First-principles data

- amorphous 1:1:2 indium-gallium-zinc oxide, O atom (bonded to 1 Ga and 2 Zn; 2.97 Å from the defect) at interstitial H (charge -1; as a hydroxyl; nearest metals Ga at 2.3 Å, Zn at 2.4 Å, Zn at 2.5 Å, Ga at 2.6 Å and In at 2.8 Å): DFT (r2SCAN) (remark: such values missed their lab check; a learned potential made the glass; metals trap two of the electrons, and in HSE06 such forms are almost never as stable as charge +1; includes a lasting rearrangement of the glass) C_Q(¹⁷O) 5.16 MHz, EFG tensor asymmetry 0.13
- amorphous ternary oxide containing indium and gallium in a mole ratio of 3 to 1, O atom (bonded to 2 In and 1 Ga; 2.60 Å from the defect) at interstitial H (charge -1; as a hydroxyl; nearest metals In at 2.6 Å, In at 2.6 Å, In at 2.6 Å, In at 2.8 Å and In at 3.1 Å): DFT (r2SCAN) (remark: such values missed their lab check; a learned potential made the glass; it may ionize in a larger cell; metals trap two of the electrons, and in HSE06 such forms are almost never as stable as charge +1; includes a lasting rearrangement of the glass) C_Q(¹⁷O) 5.81 MHz, EFG tensor asymmetry 0.22
- low-density amorphous InGaZnO<sub>4</sub> (4.75 g/cm³), O atom (neighbours Ga at 1.80 Å (which has 4 O), Zn at 1.90 Å (4 O), Zn at 2.01 Å (4 O); 1.72 Å from the defect) at an O vacancy (charge +2; the missing O was bonded to 1 In, 1 Ga and 1 Zn; nearest metals Zn at 1.7 Å, In at 2.3 Å, Ga at 2.3 Å, Ga at 3.3 Å and Zn at 3.5 Å): LAK on r²SCAN geometries (remark: such values missed their lab check; a learned potential made the glass) C_Q(¹⁷O) 4.97 MHz, EFG tensor asymmetry 0.73
- amorphous 10:1:1 indium-gallium-zinc oxide, O atom (bonded to 3 In at 2.12 to 2.20 Å), quenched, defect-free, sample ID 1: r²SCAN with semicore states (remark: such values missed their lab check; a learned potential made the glass) C_Q(¹⁷O) -4.48 MHz
- amorphous 3:1:2 indium-gallium-zinc oxide, O atom (bonded to 3 In and 1 Zn; to 2 In and 1 Zn without the defect; 2.83 Å from the defect) at interstitial H (charge +1; as a hydroxyl; nearest metals Zn at 2.2 Å, Ga at 2.5 Å, Ga at 2.8 Å, Zn at 2.8 Å and In at 3.0 Å): HSE06 on r²SCAN geometries (remark: such values missed their lab check; a learned potential made the glass) C_Q(¹⁷O) -3.37 MHz
- amorphous ternary oxide containing indium and zinc in a mole ratio of 5 to 1, O atom (bonded to 3 In and 1 Zn; 3.48 Å from the defect) at interstitial H (charge -1; as a hydroxyl; nearest metals In at 2.4 Å, In at 2.6 Å, In at 2.6 Å, In at 2.9 Å and In at 3.0 Å): LAK on r²SCAN geometries (remark: such values missed their lab check; a learned potential made the glass; it may ionize in a larger cell; metals trap two of the electrons, and in HSE06 such forms are almost never as stable as charge +1; includes a lasting rearrangement of the glass) C_Q(¹⁷O) 1.74 MHz
- amorphous 1:3:2 indium-gallium-zinc oxide, O atom (bonded to 2 Ga and 1 Zn; 3.71 Å from the defect) at interstitial H (charge +1; as a hydroxyl; nearest metals Ga at 2.4 Å, In at 2.7 Å, In at 2.7 Å, Ga at 3.0 Å and Zn at 3.3 Å): HSE06 on r²SCAN geometries (remark: such values missed their lab check; a learned potential made the glass) C_Q(¹⁷O) 5.73 MHz
- amorphous 1:1:4 indium-gallium-zinc oxide, O atom (bonded to 1 Ga and 2 Zn; 2.93 Å from the defect) at an O vacancy holding one H (charge +1; as H on metal; the missing O was bonded to 2 Ga and 1 Zn; nearest metals Zn at 1.9 Å, Ga at 1.9 Å, Ga at 1.9 Å, Ga at 3.2 Å and Ga at 3.4 Å): HSE06 on r²SCAN geometries (remark: such values missed their lab check; a learned potential made the glass; the sign means little, as η is near 1) C_Q(¹⁷O) -4.32 MHz
- amorphous In-Zn oxide (In:Zn = 2:1), O atom (bonded to 2 In and 1 Zn; 2.77 Å from the defect) at an O vacancy holding one H (charge -1; as H on metal; the missing O was bonded to 3 In and 1 Zn; nearest metals In at 1.8 Å, In at 2.0 Å, Zn at 2.1 Å, In at 3.2 Å and In at 3.4 Å): DFT (r2SCAN) (remark: such values missed their lab check; a learned potential made the glass; it may ionize in a larger cell; metals trap two of the electrons, and in HSE06 such forms are almost never as stable as charge +1; includes a lasting rearrangement of the glass) C_Q(¹⁷O) 4.95 MHz, EFG tensor asymmetry 0.45
- amorphous 1:2:1 indium-gallium-zinc oxide, O atom (bonded to 2 Ga and 1 Zn at 1.85 to 2.00 Å), quenched, defect-free, sample ID 2: HSE06 on r²SCAN geometries (remark: such values missed their lab check; a learned potential made the glass) C_Q(¹⁷O) 6.43 MHz
- amorphous-phase In<sub>2</sub>O<sub>3</sub>, O atom (bonded to 4 In at 2.14 to 2.23 Å), quenched, defect-free, sample ID 4: r²SCAN with semicore states (remark: such values missed their lab check; a learned potential made the glass) C_Q(¹⁷O) -1.65 MHz
- amorphous 2:1:1 indium-gallium-zinc oxide, O atom (bonded to 1 In and 3 Zn; 2.85 Å from the defect) at an O vacancy holding one H (charge -1; as H on metal; the missing O was bonded to 2 In and 1 Ga; nearest metals Ga at 1.5 Å, In at 1.7 Å, In at 2.3 Å, Ga at 3.8 Å and In at 3.9 Å): HSE06 on r²SCAN geometries (remark: such values missed their lab check; a learned potential made the glass; metals trap two of the electrons, and in HSE06 such forms are almost never as stable as charge +1) C_Q(¹⁷O) 3.62 MHz
- amorphous ternary oxide containing indium and zinc in a mole ratio of 1 to 3, O atom (bonded to 1 In and 3 Zn; 3.13 Å from the defect) at an O vacancy (charge 0; the missing O was bonded to 2 In and 2 Zn; nearest metals In at 1.4 Å, Zn at 2.1 Å, In at 2.7 Å, Zn at 3.2 Å and Zn at 3.3 Å): DFT (r2SCAN) (remark: such values missed their lab check; a learned potential made the glass; includes a lasting rearrangement of the glass) C_Q(¹⁷O) 2.43 MHz, EFG tensor asymmetry 0.61
- amorphous ternary oxide containing indium and gallium in a mole ratio of 1 to 5, O atom (bonded to 2 In and 1 Ga at 1.81 to 2.14 Å), quenched, defect-free, sample ID 2: r²SCAN with semicore states (remark: such values missed their lab check; a learned potential made the glass) C_Q(¹⁷O) 5.05 MHz
- amorphous In-Ga oxide (In:Ga = 1:1), O atom (bonded to 2 In and 1 Ga at 1.85 to 2.16 Å), defect-free, quenched sample 4: LAK on r²SCAN geometries (remark: such values missed their lab check; a learned potential made the glass) C_Q(¹⁷O) 4.68 MHz
- amorphous 3:1:1 indium-gallium-zinc oxide, O atom (bonded to 3 In and 1 Ga; 3.16 Å from the defect) at an O vacancy (charge 0; the missing O was bonded to 3 In and 1 Ga; nearest metals In at 1.7 Å, Ga at 1.7 Å, In at 2.6 Å, In at 2.8 Å and In at 3.5 Å): HSE06 on r²SCAN geometries (remark: such values missed their lab check; a learned potential made the glass) C_Q(¹⁷O) -4.14 MHz
- amorphous 2:2:1 indium-gallium-zinc oxide, O atom (bonded to 1 In and 2 Ga at 1.85 to 2.15 Å), quenched, defect-free, sample ID 7: LAK on r²SCAN geometries (remark: such values missed their lab check; a learned potential made the glass) C_Q(¹⁷O) 4.88 MHz
- amorphous 4:1:1 indium-gallium-zinc oxide, O atom (bonded to 3 In and 1 Zn; 3.65 Å from the defect) at an O vacancy (charge 0; the missing O was bonded to 1 In, 1 Ga and 2 Zn; nearest metals Ga at 1.6 Å, In at 1.7 Å, Zn at 2.4 Å, Zn at 2.5 Å and Zn at 3.5 Å): HSE06 on r²SCAN geometries (remark: such values missed their lab check; a learned potential made the glass) C_Q(¹⁷O) 2.73 MHz
- amorphous 2:3:1 indium-gallium-zinc oxide, O atom (bonded to 1 In, 1 Ga and 2 Zn at 1.96 to 2.21 Å), quenched, defect-free, sample ID 2: r²SCAN with semicore states (remark: such values missed their lab check; a learned potential made the glass) C_Q(¹⁷O) -2.21 MHz
- amorphous In-Ga-Zn oxide (In:Ga:Zn = 1:3:6), O atom (bonded to 1 Ga and 2 Zn at 1.82 to 1.92 Å), defect-free, quenched sample 1: r²SCAN with semicore states (remark: such values missed their lab check; a learned potential made the glass) C_Q(¹⁷O) 5.79 MHz
- amorphous Ga-Zn oxide (Ga:Zn = 5:1), O atom (bonded to 2 Ga and 1 Zn; 3.61 Å from the defect) at interstitial H (charge +1; as a hydroxyl; nearest metals Ga at 2.3 Å, Ga at 2.4 Å, Ga at 2.5 Å, Ga at 2.5 Å and Ga at 3.1 Å): DFT (r2SCAN) (remark: such values missed their lab check; a learned potential made the glass) C_Q(¹⁷O) 4.87 MHz, EFG tensor asymmetry 0.11
- amorphous 5:1:6 indium-gallium-zinc oxide, O atom (bonded to 3 In and 1 Zn; 3.64 Å from the defect) at interstitial H (charge +1; as a hydroxyl; nearest metals Zn at 2.5 Å, In at 2.6 Å, In at 2.7 Å, In at 3.1 Å and Ga at 3.2 Å): HSE06 on r²SCAN geometries (remark: such values missed their lab check; a learned potential made the glass; the sign means little, as η is near 1) C_Q(¹⁷O) -2.41 MHz
- amorphous In-Ga-Zn oxide (In:Ga:Zn = 2:1:2), O atom (bonded to 2 In, 1 Ga and 1 Zn; 3.78 Å from the defect) at an O vacancy holding two H (charge +2; as one H on metal and a hydroxyl; the missing O was bonded to 1 In, 1 Ga and 2 Zn; nearest metals Zn at 1.8 Å, Zn at 2.0 Å, Ga at 2.2 Å, In at 2.9 Å and Zn at 3.3 Å): DFT (r2SCAN) (remark: such values missed their lab check; a learned potential made the glass; the sign means little, as η is near 1) C_Q(¹⁷O) -3.20 MHz, EFG tensor asymmetry 0.94
- amorphous 4:2:3 indium-gallium-zinc oxide, O atom (bonded to 2 In and 1 Zn; to 3 In and 1 Zn without the defect; 2.52 Å from the defect) at an O vacancy holding two H (charge +2; as one H on metal and a hydroxyl; the missing O was bonded to 1 In, 1 Ga and 2 Zn; nearest metals Ga at 1.8 Å, Zn at 2.1 Å, In at 2.5 Å, Zn at 2.9 Å and Zn at 3.5 Å): HSE06 on r²SCAN geometries (remark: such values missed their lab check; a learned potential made the glass) C_Q(¹⁷O) 5.14 MHz
- amorphous ternary oxide containing indium and gallium in a mole ratio of 1 to 2, O atom (bonded to 2 In and 1 Ga at 1.87 to 2.05 Å), quenched, defect-free, sample ID 1: DFT (r2SCAN) (remark: such values missed their lab check; a learned potential made the glass) C_Q(¹⁷O) 5.22 MHz, EFG tensor asymmetry 0.62